Compound	System	Theory	Remark	Common logarithm of the net per-site reaction rate in s⁻¹ at 150 °C, competition from other reactions ignored	Common logarithm of the net per-site reaction rate in s⁻¹ at 250 °C, competition from other reactions ignored	Common logarithm of the net per-site reaction rate in s⁻¹ at 350 °C, competition from other reactions ignored
amorphous SiO2 with 4.1 OH/nm²	reaction O-H* + Hf(NO3)4 → O-Hf(NO3)3* + HNO3 at a full inhibitor layer of (dimethylamino)trimethylsilane (bound by SiMe3(NMe2) + H* → SiC3H9* + C2H7N; 2.8 per nm²), in-plane cell area 1.45 nm², pressure of the gas 10 Pa	transition-state theory on HSE06-D3(BJ)//r2SCAN+rVV10	not checked against measurements; one patch of a glass that a learned potential made; the slab has a lower form; with estimated vibrations	-24.6	-20.4	-17.5